{"formula": "(010) P2Se3 surface", "sg": "#14", "xc": "r²SCAN+rVV10", "E_surf [J m⁻²]": 0.2}
{"formula": "La3BiO6", "sg": "#14", "xc": "DFT-r2SCAN", "formation energy from the elements [eV atom⁻¹]": -3.0}
{"formula": "Ga2Sb2C4N2H16S7", "sg": "#15", "xc": "DD-RSH-CAM with spin-orbit coupling", "calculated difference between the lowest direct and fundamental band gaps (E_dir − Eg) in DD-RSH-CAM [eV]": 0.10}
{"formula": "HfV2O6", "sg": "#12", "xc": "r²SCAN+DMFT at 600 K with no U on the anions, paramagnetic, at long wavelengths", "long-wavelength refractive index from DMFT": 2.279}